1. the gas-phase dissociation Sc(NH2)(NEtMe)2⁺ (rearranged) → Sc(NH2)(NEtMe)⁺ (rearranged) + NEtMe: ωB97M-V//ωB97X-D3(BJ) (remark: not checked against measurements) dissociation energy at 0 K 2.09 eV
2. gas-phase dissociation Zr(NMe2)3(OSiH3)⁺ → Zr(NMe2)3 + SiH3O⁺ (rearranged): ωB97M-V//ωB97X-D3(BJ) (remark: not checked against measurements) dissociation energy at 0 K 4.93 eV
3. the gas-phase dissociation MnCp(CO)(SMe2)⁺ → MnCp(CO)⁺ + Me2S: ωB97M-V//ωB97X-D3(BJ) (remark: not checked against measurements; a ground state's spin is unsure) dissociation energy at 0 K 1.31 eV
4. gas-phase dissociation CoCp(CO)(CNMe)⁻ → CoCp(CO) + CNMe⁻ (as loosely held pieces), CNMe: methyl isocyanide: ωB97M-V//ωB97X-D3(BJ) (remark: not checked against measurements; the double hybrid and the other functionals disagree; spin-contaminated) dissociation energy at 0 K 1.58 eV